First-principles data

r²SCAN+rVV10 predicts that MgCdZn₂Se₄ in I-42m, No. 121 has a calculated smallest direct gap of 1.861 eV.